DFT results

Q: What does r2SCAN+rVV10 give for Ga$_{2}$Rh$_{2}$Ba in I4/mmm?
A: The V/N is 20.2 Å³/atom.